Computed values

* inward diffusion of B at the Al-terminated θ-CuAl2(001) surface, 1.4 B atoms/nm², from its most stable site up to 2.15 Å deep to that 2.15 to 5 Å deep: rev-vdW-DF2 (remark: not checked against measurements) energy barrier for the entire pathway, neglecting zero-point vibrational energy 0.35 eV, ZPE correction to Ea -0.02 eV, preexponential factor A at 300 °C 7.8e+12 s⁻¹
* clean Mo(110), band of the symmetric Mo-C stretch of CH3 bonded to three Mo (mixed with the rock of CH3 bonded to three Mo; one mode per cell) at the reacting site before the step Me* → CH2* + H* (earlier: Me is adsorbed alone), simulation cell of 1.1 nm²: rev-vdW-DF2 (remark: not checked against measurements) infrared intensity per cell for polarization perpendicular to the surface 0.1 km/mol
* Zn monomer on bare RuAl(110): RPBE (remark: the same calculation in r2SCAN+rVV10 missed its lab check on barriers) ΔE_hop, easy direction 0.232 eV, activation energy for adatom hopping in the second easiest direction 0.548 eV
* MoN (molybdenum mononitride) (Pnma, no. 62), Ta on the Mo site (Ta_{Mo}): optB86b-vdW on r2SCAN geometries (remark: not checked against measurements; the perfect host can distort, which makes this less sure) dissolution energy of Ta with elemental bulk Ta and Mo as reference states -1.09 eV